DFT results

monoclinic Zn4CdSe4Te [Cm]
functional: r2SCAN
mass density: 5.433 g/cc
mean nearest-neighbour distance: 2.488 angstrom
cell length a: 13.73 angstrom
cell length b: 4.130 angstrom
c-axis length: 10.14 angstrom
conventional unit-cell parameter β: 119.7 deg

TaTiMo10 [C2/m]
functional: r2SCAN
mass density: 10.42 g/cc
mean nearest-neighbour distance: 2.718 angstrom
cell length a: 8.939 angstrom
cell length b: 8.926 angstrom
c-axis length: 5.250 angstrom
conventional unit-cell parameter β: 115.3 deg

monoclinic La3NOSe2 [C2/m]
functional: r2SCAN
mass density: 5.912 g/cc
mean nearest-neighbour distance: 2.528 angstrom
cell length a: 16.21 angstrom
cell length b: 4.165 angstrom
c-axis length: 10.09 angstrom
conventional unit-cell parameter β: 94.43 deg

monoclinic Al2B4As3P3 [Cm]
functional: HSE06
mass density: 3.737 g/cc
mean nearest-neighbour distance: 2.068 angstrom
cell length a: 18.58 angstrom
cell length b: 3.479 angstrom
c-axis length: 6.030 angstrom
conventional unit-cell parameter β: 108.9 deg

NiIr3Co4 [C222]
functional: r2SCAN
mass density: 14.71 g/cc
mean nearest-neighbour distance: 2.553 angstrom
cell length a: 5.199 angstrom
cell length b: 7.316 angstrom
c-axis length: 5.171 angstrom
average distance d_avg from Ir to the 12 nearest atoms: 2.594 angstrom

orthorhombic MnV3 [Cmmm]
functional: r2SCAN
mass density: 6.938 g/cc
mean nearest-neighbour distance: 2.442 angstrom
cell length a: 2.913 angstrom
cell length b: 4.226 angstrom
c-axis length: 8.079 angstrom
mean radius of the first coordination shell around the vanadium site: 2.669 angstrom

orthorhombic AuLi2As [Cmcm]
functional: r2SCAN
mass density: 6.732 g/cc
mean nearest-neighbour distance: 2.574 angstrom
cell length a: 7.739 angstrom
cell length b: 6.507 angstrom
Li-site bond length averaged over the 15 nearest neighbours: 3.107 angstrom

Ag2SbGaO4 [P-3m1]
functional: r2SCAN
mass density: 6.930 g/cc
mean nearest-neighbour distance: 2.100 angstrom
cell length a: 3.168 angstrom
c-axis length: 12.99 angstrom
Sb-site bond length averaged over the 6 nearest neighbours: 2.283 angstrom